With PET-OMat-S (machine-learned potential), we obtain for orthorhombic HfTiTa6Si4 [Amm2, no. 38] a Voigt–Reuss–Hill shear modulus of 105.4 GPa, an aggregate Young's modulus Y (VRH) of 266.8 GPa, a maximum zone-centre phonon frequency ω_max of the modelled cell of 411.3 cm-1, a mixing enthalpy with respect to Fmm2 HfTa3Si2 and Fmm2 TiTa3Si2 of -0.121 meV/atom, a polycrystalline Poisson's ratio ν (Hill average) of 0.266 and a polycrystalline longitudinal sound velocity of 5.239 km/s.